{"formula": "aqueous-phase Si–C bond cleavage by H2O in Si(OH)3-CH2SiH3 (SiC or SiCO cluster model)", "case": "4 further explicit waters, in pure water, associative path", "xc": "LC-ωPBE-D3(BJ)/SMD//B3LYP-D4", "remark": "this method missed its lab check", "largest free energy barrier at 25 °C measured from the reactants or any preceding minimum [kJ mol⁻¹]": 191.6, "log10 of the pseudo-first-order Eyring rate constant per bond in s⁻¹ at 25 °C in pure water": -20.8}
{"formula": "the aqueous cleavage of the Si-H bond of Si(NH2)3-H (a cluster model of hydrogen-rich nitride or polysilazane) by OH⁻", "case": "3 further explicit waters, etchant at 1 mol/L, associative path", "xc": "PBE0-D3(BJ)/SMD//B3LYP-D4", "remark": "this method missed its lab check", "largest free energy barrier at 25 °C measured from the reactants or any preceding minimum [kJ mol⁻¹]": 62.5, "lg(k/s⁻¹) per bond from Eyring theory at 25 °C and c(etchant) = 1 mol/L": 1.8}
{"formula": "Ge-Ge cleavage by OH⁻(aq) in SiGe modeled as the Ge(SiH3)2(OH)-GeH3 cluster", "case": "3 further explicit waters, etchant at 1 mol/L, associative path", "xc": "ωB97M-V/SMD//B3LYP-D4", "remark": "this method missed its lab check; ωB97M-V's barriers for Ge and SiGe are far above those from measured etch rates", "largest free energy barrier at 25 °C measured from the reactants or any preceding minimum [kJ mol⁻¹]": 91.9, "lg(k/s⁻¹) per bond from Eyring theory at 25 °C and c(etchant) = 1 mol/L": -3.3, "per-bond log_10(k_TST/L mol⁻¹ s⁻¹) at 25 °C in the dilute limit": -3.3}
{"formula": "reaction Sn(OH)3-OSn(OH)3 + CH3COOH (aq, Sn-O cleavage, SnO2 cluster model)", "case": "3 further explicit waters, etchant at 1 mol/L, an alternative to the lowest path found, a path on which the metal first binds the new group", "xc": "r²SCAN-D4/SMD//B3LYP-D4", "remark": "this method missed its lab check; the metal has fewer neighbors than in many solids, so may react far more easily than its film; the metal may hold too few waters; ωB97M-V's barriers on metals are below measured ones; forms with a further bridge, which can be much lower, were left out", "largest free energy barrier at 25 °C measured from the reactants or any preceding minimum [kJ mol⁻¹]": 50.7}
{"formula": "breaking of the Sc-N bond in a cluster model of ScN, Sc(OH)2(H2O)-NHSc(OH)2(H2O), on reaction with HF2⁻ in the aqueous phase", "case": "3 further explicit waters, etchant at 1 mol/L, a path on which the metal first binds the new group", "xc": "LC-ωPBE-D3(BJ)/SMD//B3LYP-D4", "remark": "this method missed its lab check; the metal has fewer neighbors than in many solids, so may react far more easily than its film; the metal may hold too few waters; ωB97M-V's barriers on metals are below measured ones; forms with a further bridge, which can be much lower, were left out", "largest free energy barrier at 25 °C measured from the reactants or any preceding minimum [kJ mol⁻¹]": 50.1, "lg(k/s⁻¹) per bond from Eyring theory at 25 °C and c(etchant) = 1 mol/L": 4.0}
{"formula": "acidic hydrolysis of the Si-Si bond of Si(OH)3-SiH3 (Si cluster model) by H3O⁺(aq)", "case": "3 further explicit waters, etchant at 1 mol/L, associative path", "xc": "DLPNO-CCSD(T)/CBS//B3LYP-D4 plus ωB97M-V/SMD solvation", "remark": "this method missed its lab check; probably too high, as the hydronium must stay beside the bond", "largest free energy barrier at 25 °C measured from the reactants or any preceding minimum [kJ mol⁻¹]": 154.0, "lg(k/s⁻¹) per bond from Eyring theory at 25 °C and c(etchant) = 1 mol/L": -14.2}
{"formula": "aqueous cleavage of the Si-O bond of Si(OH)2-O in the ring Si(OH)2O(SiH2O)3 (a cluster model of SiO2) by OH⁻", "case": "3 further explicit waters, etchant at 1 mol/L, associative path", "xc": "ωB97M-V/C-PCM//B3LYP-D4", "remark": "this method missed its lab check", "largest free energy barrier at 25 °C measured from the reactants or any preceding minimum [kJ mol⁻¹]": 59.1, "lg(k/s⁻¹) per bond from Eyring theory at 25 °C and c(etchant) = 1 mol/L": 2.4}
{"formula": "reaction Ga(OH)2(H2O)-PH2 + CH3COOH (aq, Ga-P cleavage, GaP cluster model)", "case": "3 further explicit waters, etchant at 1 mol/L, a path on which the metal first binds the new group", "xc": "LC-ωPBE-D3(BJ)/SMD//B3LYP-D4", "remark": "this method missed its lab check; the metal has fewer neighbors than in many solids, so may react far more easily than its film; the metal may hold too few waters; ωB97M-V's barriers on metals are below measured ones", "largest free energy barrier at 25 °C measured from the reactants or any preceding minimum [kJ mol⁻¹]": 58.0, "lg(k/s⁻¹) per bond from Eyring theory at 25 °C and c(etchant) = 1 mol/L": 2.6}
{"formula": "H2SO4-assisted hydrolysis of the Si–O bond in the SiO2 cluster model Si(OH)3-OSi(OH)3 in aqueous solution", "case": "3 further explicit waters, etchant at 1 mol/L, its parts already together, an alternative to the lowest path found, associative path", "xc": "ωB97M-V/SMD//B3LYP-D4", "remark": "this method missed its lab check", "largest free energy barrier at 25 °C measured from the reactants or any preceding minimum [kJ mol⁻¹]": 74.6}
{"formula": "GeCl3–OGeH3 + H3O⁺(aq) (Ge–O acid hydrolysis, GeO2 cluster model)", "case": "3 further explicit waters, etchant at 1 mol/L, associative path", "xc": "PBE0-D3(BJ)/SMD//B3LYP-D4", "remark": "this method missed its lab check", "largest free energy barrier at 25 °C measured from the reactants or any preceding minimum [kJ mol⁻¹]": 68.8, "lg(k/s⁻¹) per bond from Eyring theory at 25 °C and c(etchant) = 1 mol/L": 0.7}
{"formula": "aqueous cleavage of the Ge-O bond of Ge(GeH3)3-OH (a cluster model of germanium) by H2O2 (keeping its O-O bond)", "case": "3 further explicit waters, etchant at 1 mol/L, associative path", "xc": "LC-ωPBE-D3(BJ)/SMD//B3LYP-D4", "remark": "this method missed its lab check", "largest free energy barrier at 25 °C measured from the reactants or any preceding minimum [kJ mol⁻¹]": 105.9, "lg(k/s⁻¹) per bond from Eyring theory at 25 °C and c(etchant) = 1 mol/L": -5.8}
{"formula": "aqueous cleavage of the Ge-O bond of Ge(OH)3-OSi(OH)3 (a cluster model of SiGe's oxide) by H2O2 (keeping its O-O bond)", "case": "3 further explicit waters, etchant at 1 mol/L, associative path", "xc": "r²SCAN-D4/SMD//B3LYP-D4", "remark": "this method missed its lab check", "largest free energy barrier at 25 °C measured from the reactants or any preceding minimum [kJ mol⁻¹]": 42.0, "lg(k/s⁻¹) per bond from Eyring theory at 25 °C and c(etchant) = 1 mol/L": 5.4}